crystal & system & theory & remark & result \\
\hline
gaseous NbOCl2 & name: dichlorooxoniobium & binary-encounter-Bethe (BEB) theory on Hartree-Fock orbitals with an ωB97M-V threshold & not checked against measurements; Hartree-Fock's electronic state may differ from DFT's & peak value of the total electron ionisation cross-section Q_ion 11.0 Å²; peak position of the electron-impact ionization cross section 78 eV \\
elementary step CHCHCO* + O* → CCHCO* + OH* on Ni(111) & - & rev-vdW-DF2 & this method missed its lab check & E_a relative to separately adsorbed reactants 1.35 eV \\
hydroxylated (101) face of α-cristobalite SiO₂ with 4.9 OH nm⁻² present as single silanols & band of the O-H stretch of OH bonded to Si (2 modes per cell) at the reacting site before the step O-H* + SiH3(NiPr2) → O-SiH3* + HNiPr2, 1.6 nm² cell & rev-vdW-DF2 & - & avg. bond length (stretching bonds) 0.976 Å \\
gas-phase DEA channel SnCl₂(NH₂) + e⁻ → SnCl₂ + NH₂⁻ & - & ωB97M-V//ωB97X-D3(BJ) & not checked against measurements & thermodynamic threshold energy at 0 K 0.59 eV \\